With r2SCAN+rVV10 with HSE06 band edges, we obtain for a silicon monovacancy (V_Si) in rhombohedral BiSiTe3 (R-3) (in the growth that favours it most) (remark: further charges may be stable) a charge-state +2 formation energy (EF at the VB maximum) of 1.63 eV, a charge-state +1 formation energy (EF at the VB maximum) of 1.30 eV, a charge-state 0 formation energy (EF at the VB maximum) of 1.37 eV, a charge-state -2 formation energy (EF at the VB maximum) of 1.76 eV, a charge-state -3 formation energy (EF at the VB maximum) of 2.81 eV and a charge-state -4 formation energy (EF at the VB maximum) of 4.04 eV.
Calculations on an oxygen monovacancy (V_O) in monoclinic Pb3GeO5 (P21) (site 2a at 0.12 0.69 0.89, in the growth that favours it most) with r2SCAN with HSE06 band edges yield a charge-state +2 formation energy (EF at the VB maximum) of -2.45 eV, a charge-state +1 formation energy (EF at the VB maximum) of -0.79 eV, a charge-state 0 formation energy (EF at the VB maximum) of 0.95 eV, a charge-state -1 formation energy (EF at the VB maximum) of 4.09 eV and a charge-state -2 formation energy (EF at the VB maximum) of 7.24 eV.
Calculations on a molybdenum-on-tungsten antisite defect (Mo_W) in orthorhombic ordered W0.5Mo0.5S2 (Amm2) (in the growth that favours it most) with r2SCAN+rVV10 with HSE06 band edges yield a charge-state 0 formation energy (EF at the VB maximum) of -0.03 eV.
Calculations on Ti on Si's site in tetragonal SiS2 (I-42d) (in the growth that favours it most) with r2SCAN with HSE06 band edges yield a charge-state +2 formation energy (EF at the VB maximum) of 1.56 eV, a charge-state +1 formation energy (EF at the VB maximum) of 0.95 eV, a charge-state 0 formation energy (EF at the VB maximum) of 1.01 eV, a charge-state -1 formation energy (EF at the VB maximum) of 3.85 eV and a charge-state -2 formation energy (EF at the VB maximum) of 8.13 eV.
With r2SCAN with HSE06 band edges, we obtain for a germanium-on-phosphorus substitution (Ge_P) in triclinic RuP3 (P-1) (site 2i at 0.33 0.08 0.32, in the growth that favours it most) a charge-state 0 formation energy (EF at the VB maximum) of 1.50 eV and a charge-state -1 formation energy (EF at the VB maximum) of 1.53 eV.
With r2SCAN with HSE06 band edges, we obtain for an oxygen interstitial (O_i) in tetragonal Ag2BaO2 (I41/amd) (in equilibrium with the phases into which the crystal would decompose) (remark: further charges may be stable) a charge-state 0 formation energy (EF at the VB maximum) of 1.36 eV, a charge-state -1 formation energy (EF at the VB maximum) of 3.03 eV and a charge-state -2 formation energy (EF at the VB maximum) of 4.88 eV.
With r2SCAN+rVV10 with HSE06 band edges, we obtain for a rubidium monovacancy (V_Rb) in orthorhombic Pt3Rb2S4 (Fmmm) (in the growth that favours it most) (remark: further charges may be stable) a charge-state 0 formation energy (EF at the VB maximum) of 1.30 eV and a charge-state -1 formation energy (EF at the VB maximum) of 1.75 eV.
With r2SCAN with HSE06 band edges, we obtain for a nitrogen-on-germanium substitution (N_Ge) in cubic ordered Ge0.125Si0.875 (P-43m) (in the growth that favours it most) a charge-state +1 formation energy (EF at the VB maximum) of 3.21 eV, a charge-state 0 formation energy (EF at the VB maximum) of 3.98 eV and a charge-state -1 formation energy (EF at the VB maximum) of 4.79 eV.